DFT results

r2SCAN on r2SCAN+rVV10 geometries gives a surface N atom (bonded to H and Al, and to Si of the adsorbate; accepting 2 H bonds from N, donating an H bond to N; level with the adsorbate-free surface's top heavy atom) beside the adsorbed product of the step N-H* + SiH(NMe2)3 → N-SiH(NMe2)2* + HNMe2 on (10-10) surface of AlN with one NH2 group bound to each outermost aluminum atom and one hydrogen atom to each outermost nitrogen atom (surface coverage 1.08 nm⁻²) (remark: the product may have lower forms) a Bader charge of N (ground state) of -1.98 e and a Bader charge of N (with the core hole, counting its charge) of -1.57 e.